Calculated properties

Formula, System, Method, Remark, Result
amorphous phase of In-Ga-Zn-O with 3:1:1 cation stoichiometry, "O atom (bonded to 1 In, 1 Ga and 1 Zn at 1.86 to 2.19 Å), defect-free, melt-quenched sample 8", r²SCAN with semicore states, such values missed their lab check; a learned potential made the glass, quadrupole coupling C_Q of ¹⁷O 4.98 MHz
amorphous Ga-Zn mixed oxide with a molar Ga-to-Zn ratio of 1:1, "Zn atom (bonded to 4 O; 3.96 Å from the defect) at an O vacancy (charge 0; the missing O was bonded to 2 Ga and 2 Zn; nearest metals Ga at 1.2 Å, Ga at 1.6 Å, Zn at 2.4 Å, Zn at 2.4 Å and Zn at 3.4 Å)", HSE06 on r²SCAN geometries, such values missed their lab check; a learned potential made the glass, quadrupole coupling C_Q of ⁶⁷Zn 29.4 MHz
"titanium-doped Hf₀.₇₅Zr₀.₂₅O₂ in the polar Pca2_1 phase, Ti on 6.25% of cation sites", "cell and ions relaxed to zero stress, single Hf₂₃Zr₇Ti₂O₆₄ SQS cell", r²SCAN+rVV10, -, effective coordination number of Ti 6.0; mean bond length of Ti 2.021 Å; effective coordination number of Hf 6.8; mean bond length of Hf 2.130 Å; effective coordination number of Zr 6.8; mean bond length of Zr 2.141 Å
beta-Si₃N₄, "silicon-site carbon adjacent to silicon-site hafnium, charge -1, spin 1/2, about Cs symmetry, nucleus: Si with 4 N at 1.73 to 1.74 Å, 2.65 Å from the atom with the most spin, mean of 2 alike", PBEsol on HSE06 geometries, the isotropic part lacks core polarization, isotropic ²⁹Si hyperfine coupling a -29.1 MHz; axial ²⁹Si hyperfine coupling b (A∥ = a + 2b) -1.92 MHz
amorphous phase of In-Ga-Zn-O with 1:3:2 cation stoichiometry, "O atom (neighbours Ga at 1.81 Å (which has 4 O), Zn at 1.89 Å (4 O), In at 2.17 Å (5 O)), pristine structure from quench run 7, 1 eV line broadening, absolute energy scale set by the measured peak of ZnO", r²SCAN with a full core hole, not checked against measurements; a learned potential made the glass, peak cross-section of the O K-edge absorption (1st of 2 peaks) 0.73 Mb; peak cross-section of the O K-edge absorption (2nd of 2 peaks) 1.06 Mb
amorphous Ga-Zn mixed oxide with a molar Ga-to-Zn ratio of 1:2, "13 O atoms (those within 4 Å of the defect) at an O vacancy (charge 0; the missing O was bonded to 1 Ga and 3 Zn; nearest metals Ga at 1.4 Å, Zn at 2.0 Å, Zn at 2.4 Å, Zn at 2.5 Å and Ga at 3.4 Å)", r2SCAN, not checked against measurements; a learned potential made the glass; includes a lasting rearrangement of the glass, mean initial-state O 1s binding-energy shift (relative to the same atoms without the defect) -0.39 eV
amorphous In-Ga mixed oxide with a molar In-to-Ga ratio of 2:1, "O atom (bonded to 3 In and 1 Ga; 2.97 Å from the defect) at an O vacancy holding one H (charge +1; as H on metal; the missing O was bonded to 2 In and 1 Ga; nearest metals Ga at 1.9 Å, In at 2.1 Å, In at 2.2 Å, In at 3.4 Å and In at 3.6 Å)", HSE06 on r²SCAN geometries, such values missed their lab check; a learned potential made the glass, quadrupole coupling C_Q of ¹⁷O -3.25 MHz
oxidation of the Ge–Si bond in GeH₂(OH)-SiH₃ (a cluster model of SiGe) by aqueous H₂O₂ in the presence of HCl, "microsolvated by 3 additional waters, 1 M etchant with its components preassociated, oxidation via a stepwise route", r²SCAN-D4/SMD//B3LYP-D4, "this method missed its lab check; in ωB97M-V/SMD it lies below a neighboring minimum, so is no barrier from that side", "Gibbs energy of the first transition state relative to the separated reactants (Si-O forms and H transfer, 25 °C) 54.9 kJ/mol"
the reaction CH3CH2NHCH3* → CH3CHNHCH3* + H* on Co/Si-terminated CoSi2(110), -, r²SCAN+rVV10//rev-vdW-DF2, the same calculation in rev-vdW-DF2 missed its lab check, activation barrier from the adsorbed reactant 0.85 eV; energy of the transition state relative to the gas-phase reactant -0.51 eV
gallium nitride GaN, "gallium-site zinc adjacent to gallium-site zinc, charge -1, spin 1/2, about Cs symmetry, nucleus: N with 2 Ga at 1.92 to 1.93 Å and 2 Zn at 2.06 to 2.07 Å, with the most spin", HSE06, -, principal ¹⁴N hyperfine value (smallest in size) -8.40 MHz; principal ¹⁴N hyperfine value (middle in size) -8.50 MHz; principal ¹⁴N hyperfine value (largest in size) 74.1 MHz; core-polarization part of the isotropic ¹⁴N hyperfine coupling -28.2 MHz
gaseous AlH2(OiPr), name: dihydrido(isopropoxo)aluminium, binary-encounter-Bethe (BEB) theory on G0W0 levels//ωB97X-D3(BJ), not checked against measurements, total electron-impact ionization cross section at 12 eV 0.281 Å²; total electron-impact ionization cross section at 15 eV 1.68 Å²; total electron-impact ionization cross section at 20 eV 5.00 Å²; total electron-impact ionization cross section at 30 eV 9.69 Å²; total electron-impact ionization cross section at 50 eV 13.4 Å²; total electron-impact ionization cross section at 70 eV 14.1 Å²
Ge, "substitutional bismuth atom adjacent to a substitutional phosphorus atom, at the measured lattice, charge +1, spin 1/2, about Cs symmetry, nucleus: Ge with 4 Ge at 2.43 to 2.44 Å, 3.76 Å from the atom with the most spin, mean of 2 alike", PBEsol on HSE06 geometries, "this charge is never the stable one; rough, as it's sensitive to the k-mesh; the isotropic part lacks core polarization", isotropic ⁷³Ge hyperfine coupling a -11.9 MHz; axial ⁷³Ge hyperfine coupling b (A∥ = a + 2b) -0.22 MHz